DFT results

| Formula | Space group | Functional | Remark | Energy relative to the composition-weighted average of TaPtSi and TaPtGe in their Pnma forms [meV atom⁻¹] |
|---|---|---|---|---|
| Ta2Pt2SiGe | Pmn2_1, no. 31 | HISS+SOC | doubtful: it includes the strain energy of another functional's geometry | 2.395 |